indium zinc oxide (amorphous, 1 In per 1 Zn), In atom (bonded to 6 O; 3.51 Å from the defect) at interstitial H (charge -1; as H on metal; nearest metals In at 1.8 Å, In at 2.7 Å, Zn at 2.9 Å, In at 2.9 Å and Zn at 3.5 Å) / HSE06 on r²SCAN geometries (remark: such values missed their lab check, which had only other elements; a learned potential made the glass; the structure isn't a minimum in HSE06; usually not the lowest form at this charge) / ¹¹⁵In C_Q 95 MHz
indium gallium oxide (amorphous, 3 In per 1 Ga), In atom (bonded to 5 O and 1 H; to 6 O without the defect; 2.18 Å from the defect) at an O vacancy holding one H (charge +1; as H on metal; the missing O was bonded to 3 In and 1 Ga; nearest metals Ga at 2.0 Å, In at 2.1 Å, In at 2.2 Å, In at 2.4 Å and In at 3.6 Å) / HSE06 on r²SCAN geometries (remark: such values missed their lab check, which had only other elements; a learned potential made the glass) / ¹¹⁵In C_Q 233 MHz
amorphous 1:2:1 indium-gallium-zinc oxide, In atom (bonded to 5 O; 2.76 Å from the defect) at interstitial H (charge -1; as a hydroxyl; nearest metals Zn at 2.3 Å, Ga at 2.6 Å, In at 2.7 Å, In at 2.7 Å and In at 2.8 Å) / LAK on r²SCAN geometries (remark: such values missed their lab check, which had only other elements; a learned potential made the glass; metals trap two of the electrons, and in HSE06 such forms are almost never as stable as charge +1; includes a lasting rearrangement of the glass; the sign means little, as η is near 1) / ¹¹⁵In C_Q -254 MHz
amorphous 2:1:2 indium-gallium-zinc oxide, In atom (bonded to 5 O; to 6 O without the defect; 3.76 Å from the defect) at an O vacancy holding one H (charge +1; as H on metal; the missing O was bonded to 3 In and 1 Zn; nearest metals In at 1.8 Å, Zn at 2.0 Å, In at 2.2 Å, Ga at 3.5 Å and Zn at 3.7 Å) / LAK on r²SCAN geometries (remark: such values missed their lab check, which had only other elements; a learned potential made the glass; includes a lasting rearrangement of the glass) / ¹¹⁵In C_Q -355 MHz
amorphous 1:3:6 indium-gallium-zinc oxide, In atom (bonded to 5 O; 3.62 Å from the defect) at an O vacancy (charge +2; the missing O was bonded to 1 Ga and 2 Zn; nearest metals Zn at 2.3 Å, Zn at 2.4 Å, Ga at 2.5 Å, Zn at 2.9 Å and Ga at 3.0 Å) / HSE06 on r²SCAN geometries (remark: such values missed their lab check, which had only other elements; a learned potential made the glass) / ¹¹⁵In C_Q 183 MHz
a-In2O3, In atom (bonded to 6 O at 2.06 to 2.34 Å) (the higher in coupling of 2 such), melt-quench model no. 6, without defects / HSE06 on r²SCAN geometries (remark: such values missed their lab check, which had only other elements; a learned potential made the glass) / ¹¹⁵In C_Q 191 MHz
amorphous 2:3:1 indium-gallium-zinc oxide, In atom (bonded to 5 O; 3.98 Å from the defect) at an O vacancy holding two H (charge +2; as one H on metal and a hydroxyl; the missing O was bonded to 1 In and 2 Ga; nearest metals Ga at 1.8 Å, In at 2.2 Å, Ga at 2.5 Å, Ga at 3.4 Å and Ga at 3.8 Å) / HSE06 on r²SCAN geometries (remark: such values missed their lab check, which had only other elements; a learned potential made the glass) / ¹¹⁵In C_Q 223 MHz
indium zinc oxide (amorphous, 2 In per 1 Zn), In atom (bonded to 6 O; 3.71 Å from the defect) at interstitial H (charge +1; as a hydroxyl; nearest metals Zn at 2.4 Å, In at 2.8 Å, In at 2.8 Å, In at 2.9 Å and In at 3.2 Å) / HSE06 on r²SCAN geometries (remark: such values missed their lab check, which had only other elements; a learned potential made the glass) / ¹¹⁵In C_Q 211 MHz
amorphous 3:1:2 indium-gallium-zinc oxide, In atom (bonded to 6 O; 3.34 Å from the defect) at an O vacancy with one H 2.3 Å away (charge -1; as H on metal; the missing O was bonded to 3 In and 1 Ga; the metals nearest to the vacant site are Ga at 1.8 Å, In at 2.1 Å, In at 2.3 Å, In at 2.7 Å and Zn at 3.0 Å) / HSE06 on r²SCAN geometries (remark: such values missed their lab check, which had only other elements; a learned potential made the glass; the structure isn't a minimum in HSE06; it may ionize in a larger cell; metals trap two of the electrons, and in HSE06 such forms are almost never as stable as charge +1) / ¹¹⁵In C_Q -326 MHz
amorphous 5:1:6 indium-gallium-zinc oxide, In atom (bonded to 7 O; 3.86 Å from the defect) at interstitial H (charge +1; as a hydroxyl; nearest metals Zn at 2.2 Å, In at 2.5 Å, Zn at 2.5 Å, In at 2.5 Å and In at 2.6 Å) / HSE06 on r²SCAN geometries (remark: such values missed their lab check, which had only other elements; a learned potential made the glass) / ¹¹⁵In C_Q 140 MHz
amorphous In-Ga-Zn oxide (In:Ga:Zn = 4:1:1), In atom (bonded to 5 O; 2.63 Å from the defect) at an O vacancy (charge +2; the missing O was bonded to 3 In and 1 Ga; nearest metals Ga at 2.3 Å, In at 2.6 Å, In at 2.6 Å, In at 2.6 Å and Zn at 2.7 Å) / HSE06 on r²SCAN geometries (remark: such values missed their lab check, which had only other elements; a learned potential made the glass) / ¹¹⁵In C_Q 280 MHz
indium zinc oxide (amorphous, 5 In per 1 Zn), In atom (bonded to 6 O at 2.08 to 2.32 Å), melt-quench model no. 5, without defects / DFT-r2SCAN (remark: such values missed their lab check, which had only other elements; a learned potential made the glass) / ¹¹⁵In C_Q 199 MHz / asymmetry ηQ of the quadrupole coupling tensor 0.89
indium zinc oxide (amorphous, 1 In per 2 Zn), In atom (bonded to 6 O at 2.11 to 2.63 Å), melt-quench model no. 3, without defects / DFT-r2SCAN (remark: such values missed their lab check, which had only other elements; a learned potential made the glass) / ¹¹⁵In C_Q 214 MHz / asymmetry ηQ of the quadrupole coupling tensor 0.13
amorphous 10:1:1 indium-gallium-zinc oxide, In atom (bonded to 5 O; 3.83 Å from the defect) at interstitial H (charge +1; as a hydroxyl; nearest metals In at 2.8 Å, In at 2.9 Å, In at 2.9 Å, In at 3.0 Å and In at 3.0 Å) / DFT-r2SCAN (remark: such values missed their lab check, which had only other elements; a learned potential made the glass; includes a lasting rearrangement of the glass) / ¹¹⁵In C_Q 259 MHz / asymmetry ηQ of the quadrupole coupling tensor 0.36
indium gallium oxide (amorphous, 1 In per 1 Ga), In atom (bonded to 6 O at 2.12 to 2.31 Å), melt-quench model no. 8, without defects / DFT-r2SCAN (remark: such values missed their lab check, which had only other elements; a learned potential made the glass) / ¹¹⁵In C_Q -205 MHz / asymmetry ηQ of the quadrupole coupling tensor 0.62
amorphous 3:2:1 indium-gallium-zinc oxide, In atom (neighbours O at 2.05, 2.15, 2.35 and 2.47 Å; H at 1.69 Å; nearest metal Ga at 3.12 Å; 1.69 Å from the defect) at an O vacancy holding one H (charge -1; as H on metal; the missing O was bonded to 2 In and 2 Ga; nearest metals Ga at 1.6 Å, Ga at 1.7 Å, In at 2.5 Å, In at 2.9 Å and In at 3.5 Å) / HSE06 on r²SCAN geometries (remark: such values missed their lab check, which had only other elements; a learned potential made the glass; metals trap two of the electrons, and in HSE06 such forms are almost never as stable as charge +1; includes a lasting rearrangement of the glass) / ¹¹⁵In C_Q -484 MHz / asymmetry ηQ of the quadrupole coupling tensor 0.81